Calculated properties

Compound	Symmetry	Theory	Remark	Result
ordered Sn₀.₁₂₅Si₀.₈₇₅C	Pm, monoclinic	PET-OMAD-S (machine-learned potential)	without LO-TO splitting	maximum zone-center phonon frequency (no LO-TO splitting) 901 1/cm
Nb₅O₁₂	C2, monoclinic	PBE	-	calculated VBM–CBM gap 0.00 eV